crystal; space group; case; theory; remark; result
Al1 Sc1; Pm-3m, No. 221; vacancy-assisted germanium migration, Ge substituting for Sc together with an Sc vacancy as the initial state, whose lowest-energy solute-vacancy complex places Ge on an Al site; optB86b-vdW on r2SCAN geometries; "not checked against measurements; an upper bound; activation energies built on it missed their lab check"; "barrier to long-range 3D migration 1.29 eV; highest saddle-point energy for solute jumps, relative to the most stable solute–vacancy pair 0.99 eV"
NbC; Fm-3m; Li migration by the vacancy mechanism, on Nb's site, paired with a vacancy of Nb; r2SCAN; "not checked against measurements; activation energies built on it missed their lab check"; "barrier to long-range 3D migration 4.27 eV; highest saddle-point energy for solute jumps, relative to the most stable solute–vacancy pair 1.83 eV"
zinc-blende CdTe; F-43m; Cu migration by the interstitial mechanism, path: the lowest for long-range travel, charge +1; r2SCAN; not checked against measurements; E_m 0.44 eV
molybdenum disilicide; I4/mmm, No. 139; Nb(i) diffusion; RPBE on r2SCAN geometries; not checked against measurements; "in-plane migration barrier, (001) plane 1.59 eV; upper limit on the migration energy for diffusion in all three dimensions 3.26 eV; true interstitial energy above the ground-state configuration on a host lattice site 0.42 eV; direct interstitial hopping barrier (no intermediate substitutional configuration) 1.17 eV"
ruthenium; P6_3/mmc, No. 194; vacancy-assisted rhodium migration, replacing ruthenium, with a ruthenium-site vacancy as its partner; r2SCAN; not checked against measurements; "in-plane migration barrier, (001) plane 2.35 eV; upper limit on the migration energy for diffusion in all three dimensions 2.36 eV; highest saddle-point energy for solute jumps, relative to the most stable solute–vacancy pair 2.21 eV; solute–vacancy binding energy (positive = attractive) 0.12 eV"
N6 Ta5; P6_3/mcm, No. 193; Sc(i) diffusion; optB86b-vdW on r2SCAN geometries; "not checked against measurements; a lower path may be missing; may be a little too low, as the path may rely on the cell's periodic images"; "in-plane migration barrier, (001) plane 4.64 eV; upper limit on the migration energy for diffusion in all three dimensions 6.97 eV; transition-state solution energy of Sc, highest saddle, vs. elemental bulk Sc 3.00 eV"
diffusion of the pair of substitutional Mn and a vacancy on Al sites along the Σ3 (111)[1-10] symmetric tilt grain boundary in CsCl-type RhAl; -; -; PBEsol; not checked against measurements; "migration barrier along [1-10] 2.60 eV; migration barrier along [11-2] 2.60 eV; minimum migration barrier over directions, relative to the bulk value -0.19 eV; migration barrier in the easiest direction minus the bulk's, plus the segregation energy -1.18 eV"
Al; Fm-3m; Ru migration by the vacancy mechanism, on Al's site, paired with a vacancy of Al; PBEsol on r2SCAN geometries; not checked against measurements; "barrier to long-range 3D migration 1.95 eV; highest saddle-point energy for solute jumps, relative to the most stable solute–vacancy pair 1.95 eV; solute–vacancy binding energy (positive = attractive) -0.04 eV"
tantalum diboride; P6/mmm, No. 191; vacancy-assisted potassium migration, replacing tantalum, with a tantalum-site vacancy as its partner; optB86b-vdW on r2SCAN geometries; "not checked against measurements; activation energies built on it missed their lab check"; "in-plane migration barrier, (001) plane 6.34 eV; upper limit on the migration energy for diffusion in all three dimensions 8.85 eV; highest saddle-point energy for solute jumps, relative to the most stable solute–vacancy pair 3.61 eV"
rhodium silicide; Pnma, No. 62; vacancy-assisted osmium migration, substitutional on the Rh site, paired with a Rh vacancy, b < a < c setting; r2SCAN; "not checked against measurements; activation energies built on it missed their lab check"; "migration energy along [010] 3.32 eV; upper-bound migration barrier for diffusion in the (001) plane 3.45 eV; upper limit on the migration energy for diffusion in all three dimensions 4.28 eV; highest saddle-point energy for solute jumps, relative to the most stable solute–vacancy pair 3.32 eV"
molybdenum phosphide; P-6m2, No. 187; vacancy-assisted manganese migration, replacing phosphorus, with a phosphorus-site vacancy as its partner; r2SCAN; "not checked against measurements; an upper bound; activation energies built on it missed their lab check"; "in-plane migration barrier, (001) plane 1.84 eV; upper limit on the migration energy for diffusion in all three dimensions 3.47 eV; highest saddle-point energy for solute jumps, relative to the most stable solute–vacancy pair 0.88 eV"
diffusion of the pair of substitutional Mo and a vacancy on Al sites along the Σ5 (310)[001] symmetric tilt grain boundary in CsCl-type IrAl; -; -; r2SCAN; "not checked against measurements; not relaxed in its magnetic state"; "migration barrier along [001] 2.11 eV; minimum migration barrier over directions, relative to the bulk value -1.64 eV; migration barrier in the easiest direction minus the bulk's, plus the segregation energy -3.13 eV"